First-principles data

tetragonal α-cristobalite SiO2(101) slab covered by 2.4 OSi(CH3)3 and 2.4 OH per nm², etch step (*O)Si(CH3)3 + SF4(g) → (*O)SiF(CH3)2 + CH3(SF3)(g) (SF4 replacing CH3), cell area 1.63 nm² | ωB97M-V//r2SCAN+rVV10 with a CCSD(T) cluster correction (remark: r2SCAN+rVV10 missed its lab check on barriers; a lower path may exist) | intrinsic barrier from the adsorbed state 2.45 eV | relative energy of the transition state, with the separated reactants as zero 2.11 eV | reverse activation energy from the adsorbed products 4.75 eV | effective barrier including desorption, defined as the largest rise from any state to a later state 2.45 eV